Computed values

Crystal, Space group, Case, Functional, Remark, Result
"Cu2O, doped with 10^15.1 cm⁻³ N, grown at 900 °C with anion share 0", -, -, r²SCAN, -, log10 of the hole concentration in cm⁻³ 20.28
hexagonal DyInNi, P-62m, -, r2SCAN, -, theoretical density 9.38 g/cm^3; energy relative to the most stable decomposition products 5 meV/atom; total density of states (TDOS) at E_F 0.83 per eV per atom
RbKCuP, Pnma, -, r²SCAN+rVV10, -, ΔE_f -0.41 eV atom⁻¹
cubic Laves phase LaPt2, -, -, r2SCAN, -, magnetization M 0.00 Bohr magnetons per atom
"NV⁻ in diamond (ε = (+2, +2, −2)%)", -, -, r²SCAN hyperfine tensor, -, anisotropic hyperfine constant b of ¹³C at C1 28.4 MHz
rhombohedral CdGaI3, R-3, (02-21) slab, r²SCAN+rVV10, perhaps lowered by a distortion, surface energy σ 0.22 J/m²
−1%-strained H–Si–CH2–Si(NH)(O)–OCH3 dimer, -, -, PBE, -, strain and steric energy 1.43 eV per dimer; ionisation potential 3.05 eV
orthorhombic F7PbSc, Imma, -, r2SCAN, -, theoretical density 4.05 g/cm^3; energy relative to the most stable decomposition products 36 meV/atom; cohesive energy (E_coh) 4.44 eV atom⁻¹